DFT results

r2SCAN+rVV10//rev-vdW-DF2 run on HCOOH adsorbate on Ru(0001) predosed with 1.3 hfac per square nanometre, 1.59 nm² cell, hfac: hexafluoroacetylacetonate (remark: the same calculation in rev-vdW-DF2 missed its lab check on clean surfaces; an adsorbed state may be short-lived; the clean surface's cell may differ in width) finished: adsorption energy difference from the bare surface (positive if weaker) = -0.32 eV
rev-vdW-DF2 run on HCOOH/Mo(110) with 2.3 acac nm⁻² preadsorbed, 1.75 nm² cell, acac: acetylacetonate (remark: this method missed its lab check on clean surfaces; the layer has a lower arrangement that the search missed; the clean surface's cell may differ in width) finished: adsorption energy difference from the bare surface (positive if weaker) = 0.50 eV